Calculated properties

1. amorphous Ti44Al37Ta19 oxide: r²SCAN with HSE06's shift (remark: a learned potential made the glass) calculated Tauc gap energy ET 4.13 eV, refractive index at 633 nm 2.100
2. melt-quenched amorphous zirconium hafnium silicon oxynitride (Zr0.81Hf0.14Si0.05O1.106N0.596): r²SCAN with HSE06's shift (remark: a learned potential made the glass) calculated Tauc gap energy ET 3.39 eV, refractive index at 633 nm 2.415
3. melt-quenched amorphous silicon yttrium oxynitride (Si0.63Y0.37O0.815N0.667): r²SCAN with HSE06's shift (remark: a learned potential made the glass) calculated Tauc gap energy ET 4.55 eV, refractive index at 633 nm 1.954
4. melt-quenched amorphous Si0.68Al0.19Ge0.13Ox: r²SCAN with HSE06's shift (remark: a learned potential made the glass) calculated Tauc gap energy ET 6.32 eV, refractive index at 633 nm 1.499
5. melt-quenched amorphous Ge–Te–Se (38 at.% Ge, 39 at.% Te and 23 at.% Se): r²SCAN with HSE06's shift (remark: a learned potential made the glass; this method failed a lab check: Tauc gap, between like materials) calculated Tauc gap energy ET 0.613 eV
6. melt-quenched amorphous Ge–As–Se (19 at.% Ge, 15 at.% As and 66 at.% Se): r²SCAN with HSE06's shift (remark: a learned potential made the glass; this method failed a lab check: Tauc gap, between like materials) calculated Tauc gap energy ET 1.72 eV
7. melt-quenched amorphous TiTaOx (Ti:Ta = 83:17): r²SCAN with HSE06's shift (remark: a learned potential made the glass) calculated Tauc gap energy ET 3.98 eV, refractive index at 633 nm 2.405
8. melt-quenched amorphous As–Sb–Te (33 at.% As, 32 at.% Sb and 35 at.% Te): r²SCAN with HSE06's shift (remark: a learned potential made the glass; this method failed a lab check: Tauc gap, between like materials) calculated Tauc gap energy ET 0.540 eV
9. melt-quenched amorphous La0.4Sr0.36Zr0.24Ox: r²SCAN with HSE06's shift (remark: a learned potential made the glass) calculated Tauc gap energy ET 4.97 eV, refractive index at 633 nm 1.997
10. melt-quenched amorphous HfLaOx (Hf:La = 95:5): r²SCAN with HSE06's shift (remark: a learned potential made the glass) calculated Tauc gap energy ET 5.41 eV, refractive index at 633 nm 2.081
11. melt-quenched amorphous Si0.6Mg0.35B0.05Ox: r²SCAN with HSE06's shift (remark: a learned potential made the glass) calculated Tauc gap energy ET 6.31 eV, refractive index at 633 nm 1.545
12. amorphous La49Al23Zr16Sc12 oxide: r²SCAN with HSE06's shift (remark: a learned potential made the glass) calculated Tauc gap energy ET 5.38 eV, refractive index at 633 nm 2.015
13. melt-quenched amorphous Ti0.71Al0.29Ox: r²SCAN with HSE06's shift (remark: a learned potential made the glass) calculated Tauc gap energy ET 4.12 eV, refractive index at 633 nm 2.204
14. melt-quenched amorphous TiTeOx (Ti:Te = 42:58): r²SCAN with HSE06's shift (remark: a learned potential made the glass) calculated Tauc gap energy ET 3.57 eV, refractive index at 633 nm 2.255
15. melt-quenched amorphous Ge–Si–S (50 at.% Ge, 11 at.% Si and 39 at.% S): r²SCAN with HSE06's shift (remark: a learned potential made the glass; this method failed a lab check: Tauc gap, between like materials) calculated Tauc gap energy ET 0.897 eV
16. melt-quenched amorphous Ge–Si–Te–Se (50 at.% Ge, 14 at.% Si, 15 at.% Te and 21 at.% Se): r²SCAN with HSE06's shift (remark: a learned potential made the glass; this method failed a lab check: Tauc gap, between like materials) calculated Tauc gap energy ET 0.662 eV
17. melt-quenched amorphous TiNbTaOx (Ti:Nb:Ta = 76:15:9): r²SCAN with HSE06's shift (remark: a learned potential made the glass) calculated Tauc gap energy ET 4.04 eV, refractive index at 633 nm 2.405
18. melt-quenched amorphous zirconium germanium tellurium oxide (Te/(Zr+Ge+Te) = 0.18, Ge/(Zr+Ge+Te) = 0.05): r²SCAN with HSE06's shift (remark: a learned potential made the glass) calculated Tauc gap energy ET 4.42 eV, refractive index at 633 nm 2.151
19. amorphous Sb46Te29S25: r²SCAN with HSE06's shift (remark: a learned potential made the glass; this method failed a lab check: Tauc gap, between like materials) calculated Tauc gap energy ET 0.734 eV
20. melt-quenched amorphous Sb–Te–Se (33 at.% Sb, 34 at.% Te and 33 at.% Se): r²SCAN with HSE06's shift (remark: a learned potential made the glass; this method failed a lab check: Tauc gap, between like materials) calculated Tauc gap energy ET 0.786 eV
21. melt-quenched amorphous Ti0.5Nb0.37Ta0.13Ox: r²SCAN with HSE06's shift (remark: a learned potential made the glass) calculated Tauc gap energy ET 4.15 eV, refractive index at 633 nm 2.249
22. melt-quenched amorphous silicon boron strontium oxynitride (Si0.82B0.09Sr0.09O0.59N0.85): r²SCAN with HSE06's shift (remark: a learned potential made the glass) calculated Tauc gap energy ET 4.88 eV, refractive index at 633 nm 1.833
23. melt-quenched amorphous Ga–Ge–Se (25 at.% Ga, 14 at.% Ge and 61 at.% Se): r²SCAN with HSE06's shift (remark: a learned potential made the glass; this method failed a lab check: Tauc gap, between like materials) calculated Tauc gap energy ET 1.64 eV
24. melt-quenched amorphous Ge–Sb–Te–Se (15 at.% Ge, 16 at.% Sb, 62 at.% Te and 7 at.% Se): r²SCAN with HSE06's shift (remark: a learned potential made the glass; this method failed a lab check: Tauc gap, between like materials) calculated Tauc gap energy ET 0.611 eV